{"formula": "PtCu3Al", "sg": "R3m", "xc": "GAM", "N(E) within ~0.4 eV of EF [states/eV per atom]": 0.390}
{"formula": "CuAu₃Ag₃", "sg": "Imm2, no. 44", "xc": "DFT-PBEsol", "N(E) within ~0.4 eV of EF [states/eV per atom]": 0.269, "G_Hill [GPa]": 31.79, "VRH-averaged elastic modulus E [GPa]": 89.00, "maximum phonon frequency at Γ (simulation cell) [cm^-1]": 173.3, "Poisson's ratio (Voigt–Reuss–Hill average)": 0.400, "longitudinal wave velocity of the polycrystalline aggregate [km s⁻¹]": 3.635}
{"formula": "Cu₅Au", "sg": "Cmmm, no. 65", "case": "neutral copper vacancy defect (Vac_Cu) (site 1 of 3), 36-atom cell", "xc": "DFT-HSE06", "N(E) within ~0.4 eV of EF [states/eV per atom]": 0.226}
{"formula": "ordered CaMg₀.₅Zn₁.₅", "sg": "P6₃/mmc, no. 194", "case": "neutral calcium vacancy defect (Vac_Ca), 36-atom cell", "xc": "SOGGA11", "N(E) within ~0.4 eV of EF [states/eV per atom]": 0.543}
{"formula": "Ag₄LaMg₈", "sg": "I4/mmm, no. 139", "case": "neutral magnesium vacancy defect (Vac_Mg) (14-fold site), 52-atom cell", "xc": "DFT-HSE06", "N(E) within ~0.4 eV of EF [states/eV per atom]": 0.434}
{"formula": "Sc₄Y₂Ge₃O₂", "sg": "I4/mmm, no. 139", "case": "neutral germanium vacancy defect (Vac_Ge) (8-fold site), 33-atom cell", "xc": "DFT-r2SCAN", "N(E) within ~0.4 eV of EF [states/eV per atom]": 0.605}
{"formula": "Ba6O5F", "sg": "C2/m", "case": "Se substituting for O (site 2 of 3), 1 in 15", "xc": "DFT-PBEsol", "N(E) within ~0.4 eV of EF [states/eV per atom]": 0.189}
{"formula": "YB₆", "sg": "Pm3̄m, no. 221", "xc": "vdW-DF3-opt2", "N(E) within ~0.4 eV of EF [states/eV per atom]": 0.123}
{"formula": "Ga13C2", "sg": "R-3m", "xc": "r²SCAN+SOC", "N(E) within ~0.4 eV of EF [states/eV per atom]": 0.287}
{"formula": "NiHg₂TeO₆", "sg": "R3̄, no. 148", "xc": "DFT-PBEsol", "remark": "not the ground state", "N(E) within ~0.4 eV of EF [states/eV per atom]": 0.276, "spin polarisation near the Fermi level [%]": -58.44, "largest atomic spin magnetic moment [Bohr magnetons]": 1.552}
{"formula": "Y₅CS₅", "sg": "C2/m, no. 12", "xc": "r²SCAN-L", "N(E) within ~0.4 eV of EF [states/eV per atom]": 0.211}
{"formula": "Ru₂Sr₂As₂N", "sg": "C2/m, no. 12", "case": "antimony substituting for arsenic (Sb_As), 1 in 8", "xc": "TM", "N(E) within ~0.4 eV of EF [states/eV per atom]": 0.509}
{"formula": "Zr2TaSe6", "sg": "P-1", "case": "Sb substituting for Se (next to 2 Ta and 1 Zr), 1 in 24", "xc": "SOGGA11", "N(E) within ~0.4 eV of EF [states/eV per atom]": 0.312}
{"formula": "NiPtCa₂N", "sg": "P4/mmm, no. 123", "case": "palladium substituting for platinum (Pd_Pt), 1 in 6", "xc": "r²SCAN+SOC", "N(E) within ~0.4 eV of EF [states/eV per atom]": 0.379}
{"formula": "H2I3", "sg": "Fdd2", "case": "Te substituting for I (site 1 of 2), 1 in 18", "xc": "r²SCAN+D3(BJ)", "remark": "doubtful", "N(E) within ~0.4 eV of EF [states/eV per atom]": 0.217}
{"formula": "Ru₆Hf₂B", "sg": "Fm3̄m, no. 225", "xc": "vdW-DF2", "N(E) within ~0.4 eV of EF [states/eV per atom]": 1.223}
{"formula": "PtAg", "sg": "Pmmn", "xc": "DFT-PBEsol", "N(E) within ~0.4 eV of EF [states/eV per atom]": 0.473}
{"formula": "Pt3In2", "sg": "P63/mmc", "xc": "MVS", "remark": "doubtful", "N(E) within ~0.4 eV of EF [states/eV per atom]": 0.201}
{"formula": "ordered Zr₀.₇₅Ti₀.₂₅N", "sg": "P1̄, no. 2", "xc": "DFT-PBEsol", "remark": "doubtful: it relaxed to a cell whose proportions differ from the given one's by over 8%", "N(E) within ~0.4 eV of EF [states/eV per atom]": 0.373}
{"formula": "Ti₆P₂O", "sg": "C2/m, no. 12", "xc": "mBEEF", "N(E) within ~0.4 eV of EF [states/eV per atom]": 0.629}
{"formula": "Rh2CuGe", "sg": "Fm-3m", "case": "Ir substituting for Rh, 1 in 16", "xc": "r²SCAN+rVV10", "N(E) within ~0.4 eV of EF [states/eV per atom]": 0.398}
{"formula": "Ga₂TiMg", "sg": "P4/mmm, no. 123", "case": "tin substituting for magnesium (Sn_Mg), 1 in 8", "xc": "DFT-r2SCAN", "N(E) within ~0.4 eV of EF [states/eV per atom]": 0.424}
{"formula": "Al₂Zr₈C₃N₃", "sg": "P3̄m1, no. 164", "case": "boron substituting for carbon (B_C) (site 1 of 2), 1 in 9", "xc": "DFT-PBEsol", "N(E) within ~0.4 eV of EF [states/eV per atom]": 0.312}
{"formula": "Rh₂Pt₂Ca₃Ge₄", "sg": "C2/m, no. 12", "case": "silicon substituting for germanium (Si_Ge) (3-fold site), 1 in 12", "xc": "DFT-PBEsol", "N(E) within ~0.4 eV of EF [states/eV per atom]": 0.407}
{"formula": "PdPtTe₃S", "case": "gold substituting for platinum (Au_Pt) in a sheet, 1 in 4", "xc": "vdW-DF-cx", "N(E) within ~0.4 eV of EF [states/eV per atom]": 0.477}
{"formula": "full-Heusler SnPd₂Sc", "xc": "DFT (LDA)", "N(E) within ~0.4 eV of EF [states/eV per atom]": 0.489}
{"formula": "IrWNb₆", "sg": "Amm2, no. 38", "xc": "vdW-DF-cx", "N(E) within ~0.4 eV of EF [states/eV per atom]": 0.708}
{"formula": "ZnCu₂Au", "sg": "F222, no. 22", "xc": "r²SCAN+SOC", "N(E) within ~0.4 eV of EF [states/eV per atom]": 0.285}
{"formula": "Ti₃CN₂", "sg": "P2₁/m, no. 11", "case": "chlorine substituting for carbon (Cl_C), 1 in 4", "xc": "DFT-r2SCAN", "N(E) within ~0.4 eV of EF [states/eV per atom]": 0.371}
{"formula": "ordered ZnP₀.₅Sb₀.₇₅As₀.₇₅", "sg": "P1, no. 1", "xc": "DFT-r2SCAN", "N(E) within ~0.4 eV of EF [states/eV per atom]": 0.095, "excess enthalpy over a mechanical mixture of Cmc21 Zn₂PSb₃ and Cmc21 Zn₂PAs₃ [meV per atom]": -4.106}
{"formula": "MoZrHfN₃", "sg": "P6̄m2, no. 187", "case": "neutral molybdenum vacancy defect (Vac_Mo), 48-atom cell", "xc": "DFT-r2SCAN", "N(E) within ~0.4 eV of EF [states/eV per atom]": 0.474}
{"formula": "Ti₃CrC₃N", "sg": "Cm, no. 8", "case": "neutral nitrogen vacancy defect (Vac_N), 32-atom cell", "xc": "DFT-r2SCAN", "N(E) within ~0.4 eV of EF [states/eV per atom]": 0.248, "spin polarisation near the Fermi level [%]": -1.23, "total spin moment ms of the cell [Bohr magnetons]": 1.415, "largest atomic spin magnetic moment [Bohr magnetons]": 2.104}